DFT results

Q: What does PET-OMat-S (machine-learned potential) give for Cu2GeSe3 (Cc) (+2.4% shear deformation between [100] and [010])?
A: The strain energy is 1.107 meV/atom and the shear stress is 0.665 GPa.